bare NiSi(010), in the setting Pnma, whose b is the shortest axis, surface Ni atom (bonded to H and 5 Si, and to Si of the adsorbate; 0.2 Å above the adsorbate-free surface's top heavy atom) beside intact adsorbed SiH2(NEt2)2, coverage 0.44 per nm² by r2SCAN+rVV10 (remark: the thin slab distorts; the surface is metastable, as it has a lower form) → d_Ni-H 1.62 Å, shortest Ni-Si bond distance 2.35 Å, maximum Ni–Si bond length 2.63 Å, d(Ni–Si_ads) 2.29 Å